First-principles data

Within DFT-r2SCAN, Na2PtH6 (Fm-3m) is found to have a ratio of bulk to shear moduli (K/G) of 1.44, a longitudinal sound velocity of 3.41 km/s, a S-wave velocity V_S of 2.05 km/s, an average acoustic velocity of 2.27 km/s, a T_Debye of 307 K and a minimum lattice thermal conductivity of 0.86 W/mK.
Within DFT-r2SCAN, ZnPt5V4 (P4/mmm, tetragonal) (remark: metallic, and in good metals electrons carry most of the heat) is found to have a ratio of bulk to shear moduli (K/G) of 1.80, a longitudinal sound velocity of 5.04 km/s, a S-wave velocity V_S of 2.85 km/s, an average acoustic velocity of 3.17 km/s, a T_Debye of 390 K and a minimum lattice thermal conductivity of 1.0 W/mK.
Within r2SCAN+rVV10, C5H13ClN2O2 (P21) is found to have a ratio of bulk to shear moduli (K/G) of 2.46, a longitudinal sound velocity of 4.97 km/s, a S-wave velocity V_S of 2.55 km/s, an average acoustic velocity of 2.86 km/s, a T_Debye of 420 K and a minimum lattice thermal conductivity of 1.4 W/mK.
Within DFT-r2SCAN, laurionite-type PbOHI is found to have a ratio of bulk to shear moduli (K/G) of 2.21, a longitudinal sound velocity of 2.46 km/s, a S-wave velocity V_S of 1.30 km/s, an average acoustic velocity of 1.46 km/s, a T_Debye of 155 K and a minimum lattice thermal conductivity of 0.36 W/mK.